DFT results

Mg3MoN4 in C2/m
functional: r²SCAN
electron effective mass: 1.80 mₑ

In₂MgBr₃Cl in Immm, orthorhombic
functional: r2SCAN+rVV10
electron effective mass: 0.49 mₑ

ordered Rb₀.₅Na₀.₅GaH₄ in R3̄, rhombohedral
functional: r²SCAN
electron effective mass: 0.67 mₑ

VCeO₄Cl in C2/m, monoclinic
functional: r²SCAN
electron effective mass: 21.00 mₑ

LiPrTiO4 in P4/nmm
functional: r²SCAN
electron effective mass: 0.92 mₑ

CrBiCsCl₆ in C2, monoclinic
functional: r2SCAN+U+rVV10
electron effective mass: 6.40 mₑ

V₅MgO₁₀ in P1, triclinic
functional: r2SCAN+U
electron effective mass: 4.20 mₑ

ZnRb₂H₄ in Pnma, orthorhombic
functional: r²SCAN
electron effective mass: 0.61 mₑ